Calculated properties

Within HISS, Ni3CoNb2 (P63/mmc) is found to have a magnetic moment of 0.83 μB per atom.

A (001) film of Fe2PdNi6 (about 7 Å thick (on the ordered crystal's own axes), with Mn for the outermost Ni) was studied in DFT-PBEsol, where its magnetic moment equals 1.82 μB per atom.

The (11-20) surface of Cs2LiCrBr6 (P-3m1) (11.2 Å film) was studied in HSE12s, where its magnetic moment equals 0.30 μB per atom.

Within SOGGA, the (11-20) CoIr2Ru2 surface (R3m) (thickness t = 9.3 Å) is found to have a magnetic moment of 0.31 μB per atom.